First-principles data

At the r²SCAN+rVV10 level, Hf(OtBu)4 adsorbed on bare TiN(100) (molecular adsorption, coverage 0.56 nm⁻²) shows a shortest interfacial O-Ti bond, adsorbate O to substrate Ti of 2.23 Å, a shortest interfacial Hf-N bond, adsorbate Hf to substrate N of 2.00 Å, a largest change in hafnium-oxygen bond length on adsorption of 0.176 Å, a largest change in carbon-oxygen bond length on adsorption of 0.022 Å and a largest change in C–C bond distance upon adsorption of 0.010 Å.